First-principles data

According to DFT (r2SCAN), the (111) face of platinum (top layer Pt, then Pt) has an E_surf of 1.68 J m-2. In the lab, Pt (Fm-3m) shows a mean surface energy of 2.28 J/m² (at the melting point). At the DFT (r2SCAN) level, the (10-11) face of InZr2C MAX phase (top layer In, then Zr and C and, on the other side, top layer Zr, then C) shows a γ_avg of 1.89 J m-2 and a half the trace of the mean surface stress tensor (tensile positive) of 1.7 N/m. According to r2SCAN with HSE06 band edges, Al on Be's site in K2Na4Be2O5 (space group P42/mnm) has an emission bandwidth at room temperature for hole capture by a center of charge 0 of 0.72 eV. At the DFT (r2SCAN) level, a random substitutional alloy of Y0.5Gd1.5BiO2 (space group I4/mmm) shows a ⟨dNN(Gd–O)⟩ of 2.26 angstrom and a ⟨dNN(Y–O)⟩ of 2.23 angstrom. At the PBE0 level, a calcium divacancy in calcium fluoride (space group Fm-3m) (remark: v_Ca–v_Ca(-4) may not be converged) shows a binding energy of the complex (V_{Ca}′′ + V_{Ca}′′ -> (V_{Ca}–V_{Ca})′′′′, positive = bound) of -2.22 eV. At the DFT (r2SCAN) level, the (103) face of Ru2GdGe2 (space group I4/mmm) (top layer Ru, then Ge) shows a surface relaxation Δz of the outer Ru atoms (relative to the slab center, outward positive) of -0.15 angstrom. At the hybrid DFT (HSE06) level, an oxygen self-interstitial in Li2Mg2S3O12 (space group Pbcn) shows a (0/+) CTL above the VBM of 1.74 eV, a donor ionization energy (0/+) of 6.03 eV, an acceptor ionization energy (-/0) of 4.07 eV, a (-/0) CTL below the CBM of 3.70 eV, a (2-/-) CTL above the VBM of 4.15 eV and a (2-/-) CTL below the CBM of 3.62 eV. At the r2SCAN with HSE06 band edges level, manganese on the magnesium site in magnesium sulfide (space group F-43m) shows a number of singly occupied orbitals in the +1 charge state of 4 and a number of singly occupied orbitals in the 0 charge state of 5. According to r2SCAN+rVV10, the (100) face of SnTlPS4 (space group Pna21) (top layer 2 S, then P, from the bulk band edges) has an ionization potential (IP) of 5.64 eV. According to DFT (r2SCAN), niobium dioxide (space group P21/c) has a NN Nb–O separation of 1.92 angstrom. At the r2SCAN+rVV10 with HSE06 band edges level, a silver-on-gallium antisite in chalcopyrite silver gallium selenide (in the growth regime where the defect forms most readily) (remark: further charges may be stable) shows an energy of defect formation with the Fermi level at the gap centre of 0.91 eV. According to r2SCAN with HSE06 band edges, a magnesium-on-silicon antisite in magnesium silicon phosphide (space group Pna21) (remark: further charges may be stable) has a number of singly occupied orbitals in the -1 charge state of 1 and a number of singly occupied orbitals in the -2 charge state of 0.00.